1. Nb/AlGaAs₂ (001) interface: r2SCAN with HSE06 band edges (remark: this method failed a lab check: a barrier's change between two contacts on one III–V crystal; this method failed a lab check: a barrier's change between two nitrides or other such compounds on Si or Ge) Schottky barrier to the conduction band 0.89 eV, Schottky barrier to the valence band 0.85 eV
2. Ti₂Ga₃/ZnO (0001) interface: r2SCAN with HSE06 band edges (remark: this method failed its lab check) Schottky barrier to the conduction band -0.85 eV, Schottky barrier to the valence band 3.34 eV
3. Mo₃P/F-terminated diamond (001) interface: r2SCAN with HSE06 band edges (remark: this method failed its lab check) Schottky barrier to the conduction band 1.24 eV, Schottky barrier to the valence band 4.06 eV
4. Fm3̄m La (111) deposited on R3̄m LaCuO₂ (011̄2): r2SCAN+rVV10 with HSE06 band edges (remark: this method failed a lab check: a barrier's change between two metals on one substrate) Schottky barrier to the conduction band 1.01 eV, Schottky barrier to the valence band 2.80 eV
5. Y/AlSb (110) interface: r2SCAN with HSE06 band edges (remark: this method failed a lab check: a barrier's change between two contacts on one III–V crystal; this method failed a lab check: a barrier's change between two nitrides or other such compounds on Si or Ge) Schottky barrier to the conduction band 0.70 eV, Schottky barrier to the valence band 0.87 eV
6. Au (110)–single-layer MoSi₂N₄ interface: r2SCAN+rVV10 with HSE06 band edges (remark: this method failed a lab check: a barrier's change between two contacts, against spectra) Schottky barrier to the conduction band 0.695 eV, Schottky barrier to the valence band 1.682 eV
7. I4/mcm CuAl₂ (110) deposited on P4₂/mnm NiF₂ (101): r2SCAN+rVV10 with HSE06 band edges (remark: this method failed a lab check: a barrier's change between two metals on one substrate) Schottky barrier to the conduction band 2.47 eV, Schottky barrier to the valence band 3.52 eV
8. GaN covered by amorphous Nb₀.₅Si₀.₅O₁.₉₃N₀.₂₁: r2SCAN with hybrid band edges (remark: a learned potential made the glass; this method failed a lab check: barrier for electrons) E_c(Nb₀.₅Si₀.₅O₁.₉₃N₀.₂₁) - E_c(GaN) 1.672 eV
9. Pd5B2 on 3C-SiC(110): r2SCAN with HSE06 band edges (remark: this method failed its lab check) Schottky barrier to the conduction band 0.51 eV, Schottky barrier to the valence band 1.71 eV
10. LaZn on Si(001): r2SCAN with HSE06 band edges (remark: this method failed its lab check) Schottky barrier to the conduction band 0.15 eV, Schottky barrier to the valence band 0.97 eV
11. Fm-3m Al(100) on P4/nmm WO3(001): r2SCAN+rVV10 with HSE06 band edges (remark: this method failed a lab check: a barrier's change between two metals on one substrate) Schottky barrier to the conduction band -0.86 eV, Schottky barrier to the valence band 2.52 eV
12. La₃Se₄/In₂AsP (001) interface: r2SCAN with HSE06 band edges (remark: this method failed its lab check) Schottky barrier to the conduction band -0.25 eV, Schottky barrier to the valence band 1.00 eV